{"formula": "ordered BiSbS₁.₅Te₁.₅", "case": "neutral vacancy on the S sublattice (next to 1 Bi and 2 Sb) in a sheet, 20-atom cell", "xc": "r2SCAN", "electron affinity [eV]": 4.43}
{"formula": "PtPd9Au2", "sg": "P4/mmm", "case": "neutral Pd vacancy (site 3 of 4), 24-atom cell", "xc": "HISS", "density of states within about 0.4 eV of the Fermi level [states/eV per atom]": 0.894}